PbCdS2 in R-3m, rhombohedral, (11-20) face, 4.0 Å thick film | DFT (PBEsol) | mean distance to the nearest neighbour 2.538 Å | distance between the film's outermost nuclei 2.044 Å | shortest distance between two atoms 2.499 Å
ReSTe in F-43m, cubic, (001) face, 5.0 Å thick film | DFT (PBEsol) | mean distance to the nearest neighbour 2.440 Å | distance between the film's outermost nuclei 3.314 Å | shortest distance between two atoms 2.293 Å
β-Sn3N4 in P63/m, hexagonal, (0001) face, 8.6 Å thick film | DFT (PBEsol) | mean distance to the nearest neighbour 2.007 Å | distance between the film's outermost nuclei 7.620 Å | shortest distance between two atoms 1.951 Å
MnSn2 in I4/mcm, tetragonal, (101) face, 8.2 Å thick film | DFT (PBEsol) | mean distance to the nearest neighbour 2.655 Å | distance between the film's outermost nuclei 6.825 Å | shortest distance between two atoms 2.595 Å
ZrMo2O8 in P-3m1, trigonal, atomically thin sheet, 1 monolayer | PBE+D3(BJ) | mean distance to the nearest neighbour 1.782 Å | height between the outermost atoms 6.945 Å | lattice constant a 5.891 Å
tetragonal InTe, (101) face, 5.5 Å thick film | DFT (PBE) | mean distance to the nearest neighbour 2.946 Å | distance between the film's outermost nuclei 3.108 Å | shortest distance between two atoms 2.844 Å
InAl2P2As in P3m1, trigonal, (11-20) face, 4.0 Å thick film | DFT (PBEsol) | mean distance to the nearest neighbour 2.354 Å | distance between the film's outermost nuclei 2.631 Å | shortest distance between two atoms 2.295 Å
AuSe, film, in (010) orientation,, t ≈ 8 Å, outermost Au atoms replaced with Cu | DFT (PBEsol) | mean distance to the nearest neighbour 2.374 Å | height between the outermost atoms 5.299 Å | distance from a replaced site to the nearest atom of the rest of the film 2.232 Å
MoGeSi in I4mm, tetragonal, (110) face, 4.6 Å thick film | DFT (PBEsol) | mean distance to the nearest neighbour 2.517 Å | distance between the film's outermost nuclei 2.554 Å | shortest distance between two atoms 2.468 Å
TiZrCN in P4/mmm, tetragonal, (110) face, 4.5 Å thick film | r2SCAN meta-GGA | mean distance to the nearest neighbour 2.126 Å | distance between the film's outermost nuclei 2.248 Å | shortest distance between two atoms 2.030 Å
ZrOS in P213, (001) surface, 5.7 Å film | DFT (PBE) | mean distance to the nearest neighbour 2.124 Å | distance between the film's outermost nuclei 4.321 Å | shortest distance between two atoms 1.915 Å
NiW in P4/mmm, (110) surface, 9.4 Å film | DFT (PBEsol) | mean distance to the nearest neighbour 2.545 Å | distance between the film's outermost nuclei 7.356 Å | shortest distance between two atoms 2.488 Å
Ni3AgZn4 in Cmmm, orthorhombic, (010) face, 6.0 Å thick film | DFT (PBEsol) | mean distance to the nearest neighbour 2.447 Å | distance between the film's outermost nuclei 5.196 Å | shortest distance between two atoms 2.412 Å
La2O3 in P-3m1, (0001) surface, 5.9 Å film | DFT-LDA | mean distance to the nearest neighbour 2.390 Å | distance between the film's outermost nuclei 4.066 Å | shortest distance between two atoms 2.320 Å
ZrNbCN in R3m, rhombohedral, (11-20) face, 9.6 Å thick film | DFT (PBEsol) | mean distance to the nearest neighbour 2.145 Å | distance between the film's outermost nuclei 7.968 Å | shortest distance between two atoms 2.062 Å
cubic Cs3AlF6 in Fm-3m, (110) surface, 13.0 Å film | r2SCAN meta-GGA | mean distance to the nearest neighbour 2.151 Å | distance between the film's outermost nuclei 11.85 Å | shortest distance between two atoms 1.780 Å
ordered W0.5Mo0.5O2 in Cmmm, orthorhombic, (010) face, 14.0 Å thick film | DFT (PBEsol) | mean distance to the nearest neighbour 1.943 Å | distance between the film's outermost nuclei 13.61 Å | shortest distance between two atoms 1.847 Å
InAlPSb in P3m1, trigonal, (11-20) face, 4.3 Å thick film | DFT (PBE) | mean distance to the nearest neighbour 2.463 Å | distance between the film's outermost nuclei 3.285 Å | shortest distance between two atoms 2.317 Å
ordered Mg0.25Zn0.75O in R3m, rhombohedral, (11-20) face, 8.1 Å thick film | DFT (PBEsol) | mean distance to the nearest neighbour 1.914 Å | distance between the film's outermost nuclei 6.462 Å | shortest distance between two atoms 1.840 Å
Ag2Ni3Sn2 in Cm, monoclinic, (010) face, 8.0 Å thick film | r2SCAN meta-GGA | mean distance to the nearest neighbour 2.500 Å | distance between the film's outermost nuclei 6.404 Å | shortest distance between two atoms 2.418 Å
ZrPdSn in F-43m, (110) surface, 8.9 Å film | DFT (PBEsol) | mean distance to the nearest neighbour 2.660 Å | distance between the film's outermost nuclei 6.998 Å | shortest distance between two atoms 2.607 Å
ordered HgSe0.8Te0.2 in I-4m2, tetragonal, (100) face, 8.8 Å thick film | DFT (PBEsol) | mean distance to the nearest neighbour 2.619 Å | distance between the film's outermost nuclei 7.291 Å | shortest distance between two atoms 2.585 Å
NiSeS in P21/c, (001) surface, 5.7 Å film | DFT (PBEsol) | mean distance to the nearest neighbour 2.269 Å | distance between the film's outermost nuclei 4.513 Å | shortest distance between two atoms 2.177 Å
Cu2InAlO4 in R-3m, rhombohedral, (11-20) face, 4.6 Å thick film | DFT (PBEsol) | mean distance to the nearest neighbour 1.854 Å | distance between the film's outermost nuclei 3.279 Å | shortest distance between two atoms 1.787 Å
HfZr2S6 in P-3m1, (11-20) surface, 7.0 Å film | r2SCAN meta-GGA | mean distance to the nearest neighbour 2.465 Å | distance between the film's outermost nuclei 6.669 Å | shortest distance between two atoms 2.422 Å
SrCuZnGe2 in I-4m2, tetragonal, (100) face, 4.2 Å thick film | DFT (PBEsol) | mean distance to the nearest neighbour 2.584 Å | distance between the film's outermost nuclei 2.647 Å | shortest distance between two atoms 2.423 Å
Tl3InGa2C3 in P-62m, (10-10) surface, 5.3 Å film | DFT (PBEsol) | mean distance to the nearest neighbour 2.256 Å | distance between the film's outermost nuclei 5.188 Å | shortest distance between two atoms 1.939 Å
NbVO5 in Cm, monoclinic, (010) face, 5.5 Å thick film | r2SCAN meta-GGA | mean distance to the nearest neighbour 1.732 Å | distance between the film's outermost nuclei 4.986 Å | shortest distance between two atoms 1.589 Å
PtPBr in P3m1, trigonal, atomically thin sheet, 3 ML | PBE+D3(BJ) | mean distance to the nearest neighbour 2.483 Å | height between the outermost atoms 15.08 Å | mean spacing of the layers 6.016 Å
CsPbBr3 in I4/mcm, (100) surface, 12.5 Å film | DFT (PBE) | mean distance to the nearest neighbour 3.095 Å | distance between the film's outermost nuclei 11.13 Å | shortest distance between two atoms 2.823 Å
TaNbCN in Imm2, orthorhombic, (100) face, 7.5 Å thick film | DFT (PBE) | mean distance to the nearest neighbour 2.142 Å | distance between the film's outermost nuclei 5.805 Å | shortest distance between two atoms 2.024 Å
PtAsF in P3m1, trigonal, atomically thin sheet, 1 monolayer | rev-vdW-DF2 | mean distance to the nearest neighbour 2.354 Å | height between the outermost atoms 2.577 Å | lattice constant a 3.438 Å